Simulation summary

Task: estimate the DFT-r2SCAN result for KMnAsO4 (Pna21).
Answer: maximum local spin moment 4.520 μB

Q: What does DFT (LDA) give for In2Al3BN6 (Cm)?
A: The electron effective mass is 0.27 m_e.

Task: estimate the DFT (LDA) result for TiSi2GeO8 (P-1) (with the lattice vectors of SnSi2GeO8).
Answer: harmonic mean of the directional hole effective masses 1.504 m_e

Q: What does DFT-PBEsol give for In2Ga3AlN6 (Cm)?
A: The electron effective mass is 0.11 m_e.

Task: estimate the PBE+U result for Y2FeCoO6 (P21/c).
Answer: maximum local spin moment 4.220 μB

Task: estimate the PET-OMat-S (machine-learned potential) result for AuNiS2 (R-3m).
Answer: G_VRH 26.83 GPa, E_Hill 72.95 GPa, stiffness matrix element C11 100.8 GPa, stiffness matrix element C12 48.63 GPa, stiffness matrix element C13 70.55 GPa and stiffness matrix element C33 302.1 GPa

Q: What does DFT-r2SCAN give for W2MoIrO8 (Cmm2)?
A: The density of states N(E) averaged over approximately E_F ± 0.4 eV is 0.514 states/eV per atom.

Task: estimate the PET-OMAD-S (machine-learned potential) result for HfMoSi (Ima2).
Answer: minimum optical phonon frequency ω_min at the Γ point (imaginary modes negative) 108.9 cm⁻¹

Q: What does PW91 give for GeSi2O6 (C2) (uniaxial ε_[001] = -2.4%, ε_⊥ = 0)?
A: The electron effective mass is 0.57 m_e.

Task: estimate the PET-MAD-S 1.6 (machine-learned potential) result for cesium silver bismuth bromide double perovskite.
Answer: average volume per atom 36.4 Å³ per atom

Task: estimate the PW91 result for SrCaHfIrO6 (I-4).
Answer: computed bandgap 0.00 eV

Q: What does LAK give for TiCd2 (P63/mmc) (with the lattice vectors of TiZn2)?
A: The computed bandgap is 0.00 eV.

Q: What does GLLB-SC give for InGaO3 (R3c) (biaxially strained by +3% in the (11-20) plane, cell otherwise fixed)?
A: The electron effective mass is 0.21 m_e.

Task: estimate the revPBE result for NiCoB2 (P21/m).
Answer: density of states N(E) averaged over approximately E_F ± 0.2 eV 0.493 states/eV per atom

Q: What does MACE-MPA-0 (machine-learned potential) give for Pb4SSe2Te (Cm)?
A: The K_0 is 40 GPa.

Task: estimate the DFT-PBEsol result for a sheet of ordered In0.5Ga0.5S (with the lattice vectors of InGaSe2) (remark: doubtful).
Answer: IP 6.21 eV